added lanthanum atom in amorphous SiO₂ of normal density made by bond switching, defect charge 0, energetically preferred site of each cell, arithmetic mean over cells by r²SCAN (remark: this method missed its lab check; the glass is a bond-switching model) -> distance from La to its nearest atom 2.17 Å